{"compound": "a-InGaZnO4 with OH coverage of 6.9 nm⁻²", "system": "surface Zn atom (bonded to 3 O, and to O of the adsorbate; 0.9 Å below the adsorbate-free surface's top heavy atom) beside the adsorbed product of the step O-AlMeCl* + H2O → O-AlCl(OH)* + CH4 (earlier: AlMe2Cl monomer binds at O-H and loses Me as CH4), coverage 0.86 × 10¹⁴ cm⁻²", "method": "PBEsol ΔSCF on r2SCAN+rVV10 geometries", "remark": "its lab check passed, but had no case like this; one small patch, and a learned potential made the glass; the surface is metastable, as it has a lower form; the product may have lower forms", "core-level Zn 2p3/2 binding-energy shift (relative to the substrate's own line) [eV]": 0.63}
{"compound": "amorphous TiO2 with 4.1 OH per nm²", "system": "reaction O-H* + Mo(MeCp)(CO)2(NO) → O-Mo(CO)2(NO)* + MeCpH (Mo(MeCp)(CO)2(NO) = dicarbonyl(methylcyclopentadienyl)(nitrosyl)molybdenum), 1.46 nm² cell, gas at 10 Pa", "method": "transition-state theory on optB88-vdW//r2SCAN+rVV10", "remark": "r2SCAN+rVV10 missed its lab check on sticking probabilities; one patch of a glass that a learned potential made", "Arrhenius activation energy of the reaction from the adsorbed state (250 °C) [eV]": 0.89, "log10 of the rate constant of the reaction from the adsorbed state in s⁻¹ (250 °C)": 4.2, "log10 of the reverse rate constant in s⁻¹ (250 °C)": 7.8, "log10 of the reaction probability per collision (250 °C)": -5.3}
{"compound": "gas-phase dissociative ionization e⁻ + Mo(iPr)F5 → MoF5⁺ + iPr + 2 e⁻", "method": "r2SCAN-D4//ωB97X-D3(BJ)", "remark": "not checked against measurements", "thermochemical threshold energy at 0 K [eV]": 10.89}
{"compound": "free-standing (001) slab of polar orthorhombic (Pca21) Hf0.5Zr0.5O2 with 6 cation layers", "system": "polar axis ∥ c, alternating Hf/Zr planes, 1 × (O → 2 F) per face per 26 Å², +/− faces from as-cut P", "method": "r2SCAN+rVV10", "remark": "not checked against measurements; the film left that phase as it relaxed, and what it became depends on the search", "mean bond length in cation layer 1 (counted from the polarization's positive face) [Å]": 2.081, "mean bond length in cation layer 2 (counted from the polarization's positive face) [Å]": 2.136, "mean bond length in cation layer 3 (counted from the polarization's positive face) [Å]": 2.133, "mean bond length in cation layer 4 (counted from the polarization's positive face) [Å]": 2.132, "mean bond length in cation layer 5 (counted from the polarization's positive face) [Å]": 2.131, "mean bond length in cation layer 6 (counted from the polarization's positive face) [Å]": 2.090}
{"compound": "CaSi", "space_group": "Cmcm, No. 63", "system": "silicon self-interstitial", "method": "r2SCAN + transition-state theory with r2SCAN vibrations", "remark": "this method missed its lab check on diffusion in compounds; a lower path may exist; uses lower magnetic states in which it wasn't relaxed", "log10 of the defect's own diffusion coefficient in cm²/s at 300 °C (along a)": -8.4}
{"compound": "the reaction CHNC(CH3)NC* → CH3CNCH* + CN* on Ir(111)", "method": "optB88-vdW//rev-vdW-DF2", "remark": "not checked against measurements", "reaction energy (each species adsorbed separately) [eV]": 1.07}
{"compound": "the reaction Si2H6* → SiH3SiH2* + H* on Mo(110) precovered with 5.3 Cl per nm²", "system": "1.12 nm² cell", "method": "rev-vdW-DF2", "remark": "this method missed its lab check on clean surfaces' barriers; an adsorbate has partly split; it may split as it lands", "activation barrier from the adsorbed reactant [eV]": 0.05}
{"compound": "a-In–Ga–Zn–O with cation ratio In:Ga:Zn = 10:1:1", "system": "In atom (bonded to 5 O at 2.08 to 2.29 Å), quenched sample no. 2, free of defects", "method": "LAK on r2SCAN geometries", "remark": "such values missed their lab check, which had only other elements; a learned potential made the glass", "quadrupole coupling C_Q of ¹¹⁵In [MHz]": 126}
{"compound": "gaseous Te(NMe2)", "system": "name: (dimethylamido)tellurium", "method": "ωB97M-V//ωB97X-D3(BJ)", "remark": "not checked against measurements", "vertical electron affinity [eV]": 1.19, "adiabatic electron affinity [eV]": 1.61, "anion vertical detachment energy [eV]": 1.79}
{"compound": "sapphire (Al2O3)", "system": "interstitial cobalt atom, total spin moment of 0 μB in the -1 charge state and 1 μB in the -2 charge state", "method": "HISS", "remark": "a lower electronic state was found; one vibration describes it poorly; from an extrapolated curve; such values missed their lab check", "Huang Rhys factor (charge -2, from the geometry of charge -1)": 70}
{"compound": "reaction Ti(CH3)(Cp)* → Ti(CH3)* + (Cp)* on Si-terminated C54-TiSi2(111)", "method": "rev-vdW-DF2", "Ti-C distance in the transition state (breaking bond) [Å]": 2.36, "magnitude of the transition state's imaginary frequency (rigid slab) [cm-1]": 45, "net Bader charge on the adsorbate in the transition state [e]": 0.44, "zero-point correction to the forward barrier [eV]": -0.12}
{"compound": "one Pt atom on free-standing monolayer 1H-MoS2 with two S vacancies, one in each face and as close as they can be", "system": "where it lands, in a periodic sheet of 79 atoms", "method": "r2SCAN+rVV10", "highest filled level relative to the vacuum (on the atom's side) [eV]": -5.92, "lowest empty level relative to the vacuum (on the atom's side) [eV]": -4.66}
{"compound": "amorphous HfO2 with 6.7×10¹⁴ OH/cm²", "system": "reaction O-[C6H11]* + Hf(NMe2)4 → O-Hf(NMe2)3* + [C6H11]NMe2 (Hf(NMe2)4 = tetrakis(dimethylamido)hafnium) at a full inhibitor layer of 3-hexyne (bound by hexyne + H* → C6H11*; 2.5 per nm²), less one molecule per cell,, surface cell area 1.19 nm²", "method": "r2SCAN+rVV10", "remark": "an unconfirmed saddle; one patch of a glass that a learned potential made", "Bader charge of the reacting O atom at the transition state [e]": -1.20, "Bader charge of the reacting C atom at the transition state [e]": 0.38, "Bader charge of the reacting Hf atom at the transition state [e]": 2.48, "Bader charge of the reacting N atom at the transition state [e]": -1.08}
{"compound": "zinc-blende Si0.5Ge0.5", "space_group": "F-43m, No. 216", "system": "vacancy-vacancy pair (V_Ge–V_Si), an ordered alloy, charge -3, spin 1/2, about C1 symmetry, nucleus: Si with 3 Ge at 2.48 to 2.60 Å and 1 Si at 2.80 Å, 4.29 Å from the atom with the most spin", "method": "PBEsol on HSE06 geometries", "remark": "sensitive to the k-mesh; rough, as it's sensitive to the k-mesh; the isotropic part lacks core polarization", "isotropic ²⁹Si hyperfine coupling a [MHz]": -0.56, "axial ²⁹Si hyperfine coupling b (A∥ = a + 2b) [MHz]": -0.76}
{"compound": "gaseous ScBr", "system": "name: scandium monobromide", "method": "B2GP-PLYP-D3(BJ)//ωB97X-D3(BJ)", "remark": "the singlet is spin-contaminated, so the true gap may differ much; a ground state's spin is unsure", "electronic energy of the singlet relative to the triplet [eV]": 0.00}
{"compound": "cristobalite-like GeSe2", "space_group": "I-42d", "system": "Fe on Ge's site", "method": "DD-RSH-CAM", "remark": "less sure for a partly filled d or f shell; this method missed its lab check", "transition level above valence band (0/-1) [eV]": 0.47, "transition level below conduction band (0/-1) [eV]": 2.40, "transition level above valence band (-1/-2) [eV]": 1.93, "transition level below conduction band (-1/-2) [eV]": 0.94}
{"compound": "second saddle point on the pathway for aqueous-phase Si–N cleavage by H3PO4 in a Si(NH2)F2–NH2 cluster representing silicon nitride", "system": "3 further explicit waters, etchant at 1 mol/L, associative path; at this point: H transfer", "method": "B3LYP-D4/C-PCM", "Si-N distance (bond to the leaving group) [Å]": 1.682, "magnitude of the imaginary frequency [cm-1]": 296}
{"compound": "wurtzite GaN", "space_group": "P63mc", "system": "interstitial F, net spin 0 μB at charge +1 and 1 μB at charge 0", "method": "DD-r2SCAN", "remark": "one charge is never the lowest (negative U)", "mass-weighted displacement ΔQ between the charge states (+1/0) [amu^½ Å]": 4.96, "largest displacement of an atom between the charge states (+1/0) [Å]": 0.84}
{"compound": "a-InZnO (In:Zn = 1:5)", "system": "O atom (bonded to 1 In and 3 Zn at 1.88 to 2.22 Å), quenched sample no. 1, free of defects", "method": "r2SCAN", "remark": "such values missed their lab check; a learned potential made the glass", "quadrupole coupling C_Q of ¹⁷O [MHz]": 5.26, "field-gradient asymmetry η": 0.17}
{"compound": "non-crystalline Ga2O3", "system": "O atom (bonded to 3 Ga; 3.22 Å from the defect) at an O vacancy holding one H (charge -1; as H on metal; the missing O was bonded to 3 Ga; nearest metals Ga at 1.3 Å, Ga at 1.8 Å, Ga at 2.5 Å, Ga at 3.0 Å and Ga at 3.1 Å)", "method": "LAK on r2SCAN geometries", "remark": "such values missed their lab check; a learned potential made the glass; metals trap two of the electrons, and in HSE06 such forms are almost never as stable as charge +1", "quadrupole coupling C_Q of ¹⁷O [MHz]": 5.12}
{"compound": "interstitial H near the interface of Si4O5N2 on Si(001)", "system": "0.4 Å into the Si from interface 2, bonded to 1 Si at charge +1, bonded to 1 Si at charge -1", "method": "r2SCAN", "remark": "one site in one model; shallow levels aren't counted", "stable charge with the Fermi level at the VBM of Si [e]": 1, "stable charge with the Fermi level at the CBM of Si [e]": 0.00}
{"compound": "reaction Al(N(CH3)2)2(acac)* → Al(N(CH3)2)(acac)* + N(CH3)2* on Al-terminated θ-CuAl2(001)", "system": "acac: acetylacetonate", "method": "r2SCAN+rVV10//rev-vdW-DF2", "remark": "this method puts whole depositions too far uphill", "reaction energy (each species adsorbed separately) [eV]": -0.03}
{"compound": "layer of adsorbed CH3 on Si-terminated TiSi(210) (lattice parameters b < c < a)", "system": "supercell area of 0.97 nm²", "method": "rev-vdW-DF2", "remark": "not checked against measurements", "mean adsorption energy per adsorbate (negative if bound) (1.0 per nm²) [eV]": -2.07}
{"compound": "a-GaZnO (Ga:Zn = 1:5)", "system": "O atom (bonded to 4 Zn; 3.04 Å from the defect) at an O vacancy holding one H (charge +1; as H on metal; the missing O was bonded to 1 Ga and 3 Zn; nearest metals Zn at 1.5 Å, Zn at 2.1 Å, Zn at 2.1 Å, Ga at 2.4 Å and Zn at 3.4 Å)", "method": "HSE06 on r2SCAN geometries", "remark": "such values missed their lab check; a learned potential made the glass", "quadrupole coupling C_Q of ¹⁷O [MHz]": -3.70}
{"compound": "surface-bound MoF6 on (001)-oriented, Mo/N-terminated beta-phase Mo2N", "method": "rev-vdW-DF2", "remark": "this method missed its lab check on binding energies", "harmonic free energy of adsorption at 10 Pa (200 °C) [eV]": -2.57, "harmonic free energy of adsorption at 10 Pa (300 °C) [eV]": -2.31, "harmonic free energy of adsorption at 10 Pa (400 °C) [eV]": -2.06}
{"compound": "GaP", "space_group": "F-43m, No. 216", "system": "coherent twin boundary on (111), rotational twin, εzz = +3% (z normal to the twin plane), with the work term at that fixed stress included", "method": "LDA on r2SCAN geometries", "remark": "not checked against measurements", "fault energy [mJ/m²]": 11.2}
{"compound": "gaseous O2", "method": "ωB97M-V//PBE0-D3(BJ)", "ground-state spin multiplicity": 3}
{"compound": "polar orthorhombic (Pca21) Hf0.5Zr0.5O2 with Sn on 18.8% of the cation sites", "system": "stress-free, one quasi-random Hf13Zr13Sn6O64 cell, uniform polarization reversal through the tetragonal structure", "method": "LDA", "remark": "not checked against measurements", "switching barrier [meV per formula unit]": 47.7, "energy of the reversed state relative to the start, with the dopants left in place [meV per formula unit]": 1.6, "spontaneous polarization (half the charge switched along c) [μC/cm²]": 51.6}
{"compound": "Mg substituting for Zn at the 180° domain wall on (10-10) in wurtzite ZnO", "system": "IDB* zigzag wall, q = 0, 101 Å² of wall per defect, wall kept planar as it moves", "method": "LDA on r2SCAN+rVV10 geometries", "remark": "not checked against measurements", "barrier for the wall to step through the defect (easier direction) [eV]": 1.607, "barrier for the wall to step through the defect (harder direction) [eV]": 1.608, "highest overall climb for the wall to pass the defect (easier direction) [eV]": 1.607, "highest overall climb for the wall to pass the defect (harder direction) [eV]": 1.608, "barrier for the same area of wall without the defect [eV]": 1.590}
{"compound": "gaseous WI3", "system": "name: tungsten triiodide", "method": "binary-encounter-Bethe (BEB) theory on Hartree-Fock orbitals with an ωB97M-V threshold", "remark": "not checked against measurements; Hartree-Fock's electronic state may differ from DFT's", "total electron-impact ionization cross section at 50 eV [Å²]": 20.0, "total electron-impact ionization cross section at 70 eV [Å²]": 19.7, "total electron-impact ionization cross section at 100 eV [Å²]": 18.2, "total electron-impact ionization cross section at 200 eV [Å²]": 13.4, "total electron-impact ionization cross section at 500 eV [Å²]": 7.41, "total electron-impact ionization cross section at 1000 eV [Å²]": 4.39}
{"compound": "[Mn(CH2N5)(H2O)5]+ in water", "system": "octahedral, sextet, ligand bound by 1 ring N; ligand, in any protonation state: 5-aminotetrazolate", "method": "ωB97M-V/SMD//B3LYP-D4 with 12 explicit outer waters", "total intrinsic atomic orbital charge on the outer waters [e]": 0.22}
{"compound": "*Al(CH3)Cl → *Al(CH3) + *Cl over W(110)", "method": "RPBE//rev-vdW-DF2", "remark": "this method puts whole depositions too far uphill; a bond is so stretched that an adsorbate may be little more than its pieces", "reaction energy (each species adsorbed separately) [eV]": -0.40}